{"formula": "C18H28N4O2S2Si", "sg": "P-1", "xc": "r²SCAN+rVV10", "theoretical direct gap Eg^dir [eV]": 3.20}
{"formula": "intermetallic La2MgCoAl", "sg": "P4/mmm, No. 123", "xc": "r²SCAN", "La 5d contribution to N(EF) in states per eV per La atom": 1.05, "La 4f contribution to N(EF) in states per eV per La atom": 0.099, "Co 3d contribution to N(EF) in states per eV per Co atom": 0.52, "Al 3p contribution to N(EF) in states per eV per Al atom": 0.74}
{"formula": "intermetallic TmZn2", "sg": "Imma, No. 74", "xc": "r²SCAN", "R at λ = 450 nm [%]": 43, "R at λ = 550 nm [%]": 56, "R at λ = 633 nm [%]": 60, "R at λ = 650 nm [%]": 62}
{"formula": "C11H14OS", "sg": "P-1", "xc": "r²SCAN+rVV10", "me* at 6° from [1−10] [m_0]": 3.1, "me* at 3° from [111] [m_0]": 8.6, "me* at 6° from [11−1] [m_0]": 39}
{"formula": "intermetallic Pd5Cu2Ag", "sg": "I4/mmm, No. 139", "xc": "r²SCAN", "elastic tensor component C11 [GPa]": 264, "elastic tensor component C12 [GPa]": 95.8, "elastic tensor component C13 [GPa]": 146, "elastic tensor component C33 [GPa]": 209, "elastic tensor component C44 [GPa]": 76.4, "elastic tensor component C66 [GPa]": 27.9}
{"formula": "CsLiPbBr4", "sg": "P21/m", "xc": "r²SCAN+rVV10", "effective mass of electrons along the crystallographic b axis [m_0]": 0.69, "electron effective mass in a direction tilted 9 degrees from the c axis [m_0]": 4.2, "effective mass of conduction electrons along a direction inclined 9° to the reciprocal lattice vector a* [m_0]": 18}
{"formula": "intermetallic BaPtZn2", "sg": "Cmcm, No. 63", "xc": "r²SCAN", "average Bader volume per Ba atom [Å³]": 28.4, "average Bader volume per Pt atom [Å³]": 26.3, "average Bader volume per Zn atom [Å³]": 19.4}
{"formula": "cesium thallium chromium chloride CsTlCrCl6", "sg": "P312, No. 149", "xc": "r²SCAN+U+rVV10", "electron effective mass in the ab plane [m_0]": 2.8, "effective electron mass in the c direction [m_0]": 3.6}
{"formula": "intermetallic Sc14HfAl", "sg": "Amm2, No. 38", "xc": "r²SCAN", "N(EF) with SOC [per eV per atom]": 0.98, "spin-orbit-corrected cohesive energy E_coh [eV per atom]": 4.10}
{"formula": "calcium rhenium nitride Ca2ReN3", "sg": "C2/c, No. 15", "xc": "HSE", "theoretical band gap in the presence of spin-orbit coupling [eV]": 0.00}
{"formula": "K2CeInCl8", "sg": "P2/m", "xc": "r²SCAN+U", "magnetisation μ0M [T]": 0.030}
{"formula": "intermetallic CaRh2Cu4", "sg": "I4/mmm, No. 139", "xc": "r²SCAN", "ħω_p [eV]": 4.53, "root-mean-square Fermi velocity [×10⁵ m/s]": 4.74, "figure of merit ρ0λ [×10⁻¹⁶ Ω m²]": 12.2, "minimum plasma energy ħω_p [eV]": 4.38, "largest principal plasma frequency [eV]": 4.81, "ρ0λ along the best axis [×10⁻¹⁶ Ω m²]": 10.9}
{"formula": "Ca2TiO9P2", "sg": "Cc, No. 9", "xc": "r²SCAN", "dNN(P–O) [Å]": 1.51, "dNN(Ti–O) [Å]": 1.75, "dNN(Ca–O) [Å]": 2.39}
{"formula": "C12H19Cl2N3OPd", "sg": "P-1, No. 2", "xc": "r²SCAN+rVV10", "N 2p electron count per atom (filled states)": 3.3, "occupied N 2p band centre relative to the VBM [eV]": -5.26, "H 1s electron count per atom (filled states)": 0.7, "occupied H 1s band centre relative to the VBM [eV]": -5.18, "Pd 4d electron count per atom (filled states)": 8.8, "occupied Pd 4d band centre relative to the VBM [eV]": -1.65}
{"formula": "Na2PuO2Cl4", "sg": "C2/m", "xc": "r²SCAN", "total magnetic moment per atom [μ_B/atom]": 0.22}
{"formula": "BaCu2Zn5", "sg": "Immm", "xc": "r²SCAN", "elastic tensor component C11 [GPa]": 74.0, "elastic tensor component C12 [GPa]": 47.9, "elastic tensor component C13 [GPa]": 27.8, "elastic tensor component C22 [GPa]": 111, "elastic tensor component C23 [GPa]": 29.8, "elastic tensor component C33 [GPa]": 61.8}